PET-MAD-S 1.6 (machine-learned potential) run on cubic CsRbAgInCl₆ (F-43m, cubic) finished: mean atomic volume = 29 Å³/atom
MACE-MPA-0 (machine-learned potential) run on trigonal Cu₂InAlS₄ (P-3m1, trigonal) finished: lowest Γ-point phonon frequency excluding acoustic modes (imaginary reported as negative) = 15.74 cm^-1
PBE0 run on trigonal GaB₂N₂P (P3m1, trigonal), in the AlB₂N₂P lattice finished: calculated min. direct gap = 2.658 eV
GGA-PBE run on orthorhombic Y₃TaO₇ (Cmcm, orthorhombic), under biaxial strain of -1% in the (001) plane finished: calculated VBM–CBM gap = 3.5 eV
SevenNet-l3i5+D3(BJ) (machine-learned potential) run on InGaO3 (R-3) (remark: without LO-TO splitting) finished: highest phonon wavenumber at q = 0 (without LO–TO splitting) = 630 cm^-1
GGA-PBEsol run on tetragonal Y₂AlN₃ (I4/mmm, tetragonal) finished: isotropic shear modulus μ (Hill approximation) = 120.3 GPa, E_Hill = 290.9 GPa, c11 = 326.8 GPa, c12 = 66.20 GPa, c13 = 97.70 GPa
PBE+D3(BJ) run on gamma-copper(I) iodide (F-43m, cubic), relaxed from the Pc structure finished: ρ = 5.942 g cm⁻³, average nearest-neighbor distance = 2.585 Å, a = 5.971 Å, minimum distance from Cu to any other atom = 2.585 Å; vs observed: density = 5.68 g/cm³ (marshite, γ, sphalerite type), a = 6.05 Å (zincblende, 298 K)
r2SCAN+D3(BJ) run on orthorhombic AuAlTeSe (Pmm2, orthorhombic), under 4 GPa finished: mean atomic volume = 22 Å³/atom
MACE-MPA-0+D3(BJ) (machine-learned potential) run on trigonal Mg₃CdZn₂Te₆ (P3m1, trigonal) finished: E_f = -0.6 eV/atom
PET-MAD-S 1.6 (machine-learned potential) run on TiSnSe₄, ultrathin sheet, biaxially strained in plane by +0.8% finished: strain energy E_s = 1.200 meV atom⁻¹, mean normal membrane stress (tension positive) = 0.595 N/m
GGA-PBE run on orthorhombic Al₄As₃Sb (Amm2, orthorhombic) finished: ρ = 3.752 g cm⁻³, average nearest-neighbor distance = 2.510 Å, a = 4.144 Å, unit-cell edge length b = 8.289 Å, c lattice constant = 11.71 Å, mean distance between the aluminum site and the 4 closest atoms = 2.538 Å
GW (G0W0 from PBE) run on tetragonal MgZnO₂ (P4/mmm, tetragonal) finished: calculated VBM–CBM gap = 3.4 eV; vs observed: Mg0.5Zn0.5O (alloy): band gap = 4.5 eV (film)
PET-OMAD-S (machine-learned potential) run on trigonal Al₃PAs₂ (P3m1, trigonal) finished: E_f = -0.5 eV/atom
SevenNet-l3i5 (machine-learned potential) run on monoclinic ZrSi₅N₈ (Pm, monoclinic) finished: mean atomic volume = 12 Å³/atom
GGA-PBE run on rhombohedral InGa₄As₅ (R3m, rhombohedral) finished: E_f = -0.3 eV/atom
PET-OMAD-S+D3(BJ) (machine-learned potential) run on tetragonal InPS₄ (I-4, tetragonal) finished: bulk modulus = 32 GPa